First-principles data

According to r2SCAN, the Ti-Co-Ga compound Ti$_{2}$CoGa (Fm$\bar{3}$m, no. 225) has a net spin moment of 0.00 μB per atom. According to r2SCAN, the magnesium manganese indium germanide MgMn$_{6}$In$_{4}$Ge$_{2}$ (Amm2, no. 38) has a net spin moment of 0.00 μB per atom. According to r2SCAN+rVV10, the calcium palladium antimonide Ca$_{2}$PdSb (Fm$\bar{3}$m, no. 225) has a net spin moment of 0.00 μB per atom. According to PBE, α-Li$_{3}$N has a net spin moment of 0.00 μB per atom. At the PBE+U level, FeMoO₄F (C2/c) shows a net spin moment of 0.00 μB per atom. According to PBE, c-Zr$_{3}$N$_{4}$ has a net spin moment of 0.00 μB per atom. According to PBE, the platinum tin antimonide Pt$_{4}$Sn$_{7}$Sb$_{6}$ (R3, no. 146) has a net spin moment of 0.00 μB per atom. At the r2SCAN level, the rubidium calcium silicide Rb$_{2}$CaSi$_{4}$ (P2$_{1}$/m, no. 11) shows a net spin moment of 0.00 μB per atom.